{"compound": "ZrCuIn", "space_group": "F-43m, no. 216", "method": "GAM", "volume per atom [A^3/atom]": 21.0}
{"compound": "Ba2Ni2Pt", "space_group": "P-3m1", "method": "LAK", "remark": "doubtful: it includes the strain energy of another functional's geometry", "E_mix (ref. Ba2Ni3 and Ba2Pt3, both P-3m1) [meV per atom]": -96.20}
{"compound": "Li2CdF6", "space_group": "Fm-3m, no. 225", "method": "rSCAN", "remark": "doubtful: a missing or small moment may come from starting with too little spin, or none", "DOS near EF (about ±0.2 eV) [states/eV per atom]": 0.713}
{"compound": "MgZnO2", "space_group": "P4/nmm, no. 129", "system": "uniaxially strained by +3% along [100]", "method": "DFT-PBEsol", "lowest ω_opt(Γ) (< 0 if imaginary) [cm-1]": 118.1, "directionally averaged lattice thermal conductivity κL at 300 K [W m⁻¹ K⁻¹]": 11.14, "in-plane (⊥ c) lattice thermal conductivity at 300 K [W m⁻¹ K⁻¹]": 12.01, "κL,c(300 K) [W m⁻¹ K⁻¹]": 9.400, "mean phonon thermal conductivity κph at 300 K, excluding phonon-isotope scattering [W m⁻¹ K⁻¹]": 11.27}
{"compound": "AuCrO2", "space_group": "Cmcm, no. 63", "method": "DFT-r2SCAN", "volume per atom [A^3/atom]": 12.0}
{"compound": "Ge5C3", "space_group": "Cm, no. 8", "method": "DFT-r2SCAN", "cell parameter a [Å]": 10.99, "b lattice parameter [Å]": 3.409, "unit-cell edge length c [Å]": 6.225, "crystallographic density Dx [g/cm^3]": 5.736, "mean NN distance [Å]": 1.912, "cell angle beta (conventional cell) [°]": 97.88}
{"compound": "ZrTiSnS6", "space_group": "P3m1, no. 156", "system": "uniaxially strained by -2% along [11-20]", "method": "HSE06+D3(BJ)", "remark": "without LO-TO splitting", "highest-frequency Γ mode without LO–TO splitting [cm-1]": 399}
{"compound": "CsRbPbZn2S4", "space_group": "Cm, no. 8", "method": "DFT-PBEsol", "average electronic part of the relative permittivity": 5.724, "directionally averaged long-wavelength refractive index": 2.392}